First-principles data

* Ti2LiYO6 (space group Pmn2_1): HSE06 hybrid DFT calculated minimum vertical band gap 4.501 eV